First-principles data

Formula & Space group & System & Theory & Remark & Result & experimental value \\
\hline
(10-10)-oriented Rb2NaRhBr6 surface & P-3m1 & film thickness 12.7 Å & r²SCAN & - & calculated lowest direct bandgap 1.919 eV & - \\
(11-20)-oriented CdZn2S2Te surface & P3m1 & film thickness 4.1 Å & HSE & - & calculated lowest direct bandgap 3.276 eV & - \\
(010)-oriented Ca2GaGeAs surface & P21/m & film thickness 4.1 Å & HSE12 & - & calculated lowest direct bandgap 1.053 eV & - \\
InGaAl2N4 & C2/m & - & HSE & - & calculated lowest direct bandgap 3.492 eV & - \\
Tl4ZrSe4 & C2/m & sheet, 1 layer & r2SCAN+rVV10 & - & calculated lowest direct bandgap 1.597 eV & - \\
(11-20)-oriented B4PAs2Sb surface & R3m & film thickness 8.5 Å & HSE & doubtful & calculated lowest direct bandgap 1.304 eV & - \\
(100)-oriented Sc2InN3 surface & P4/nmm & film thickness 9.6 Å & r²SCAN & doubtful: the gap is so narrow that the bands may be crossed or inverted & calculated lowest direct bandgap 0.131 eV & - \\
(001)-oriented Sr4O3F2 surface & C2/m & film thickness 15.3 Å & GGA-PBEsol & - & calculated lowest direct bandgap 3.438 eV & - \\
(001)-oriented Lu2TiO5 surface & Cmcm & film thickness 5.1 Å & HSE03 & - & calculated lowest direct bandgap 4.122 eV & - \\
(311)-oriented simple cubic polonium surface & - & film thickness 6.0 Å & HSE & doubtful & calculated lowest direct bandgap 0.597 eV & - \\
calcium chloride & - & slab model of the (101) surface, thickness: approx. 14 Å & GW (G₀W₀@r2SCAN) & doubtful & calculated lowest direct bandgap 8.666 eV & - \\
ZrS2Br2 & P-1 & isolated sheet, 2 ML & HISS & - & calculated lowest direct bandgap 2.838 eV; reciprocal of the direction-averaged inverse hole effective mass 2.813 m_e & - \\
MgCd3Te4 & Cm & (010) surface, 4.6 Å film & HSE & - & calculated lowest direct bandgap 3.201 eV & - \\
(11-20)-oriented CsBiSTe surface & R3m & film thickness 6.5 Å & sX-LDA & - & calculated lowest direct bandgap 1.547 eV & - \\
Sr2CeO4 & Pbam & (100) surface, 9.1 Å film & GGA-PBEsol & - & calculated lowest direct bandgap 2.043 eV & - \\
(100)-oriented KSnH surface & Ama2 & film thickness 7.0 Å & sX-LDA & - & calculated lowest direct bandgap 1.416 eV & - \\
RuPSe & P21/c & - & HSE & - & calculated lowest direct bandgap 1.494 eV & - \\
MgB2F8 & C2/m & - & HSE12s & - & calculated lowest direct bandgap 11.53 eV & - \\
(0001)-oriented rh-indium oxide surface & - & film thickness 9.7 Å & r²SCAN & - & calculated lowest direct bandgap 1.920 eV & bulk In2O3 (Ia-3): band gap 2.6 eV \\
(010)-oriented Pb5SSe2Te2 surface & C2/m & film thickness 8.8 Å & HSEsol & - & calculated lowest direct bandgap 1.638 eV & - \\
(010)-oriented CdHg2Se3 surface & Cc & film thickness 13.0 Å & LDA & - & calculated lowest direct bandgap 0.549 eV & - \\
(100)-oriented BeCdSe2 surface & Pmn21 & film thickness 5.8 Å & GGA-PBEsol & - & calculated lowest direct bandgap 2.086 eV & - \\
AuAlS2 & C2/c & (001) surface, 14.6 Å film & HSE & - & calculated lowest direct bandgap 2.594 eV & - \\
(010)-oriented In2Al2AsSb3 surface & P1 & film thickness 8.8 Å & HSE & - & calculated lowest direct bandgap 1.744 eV & - \\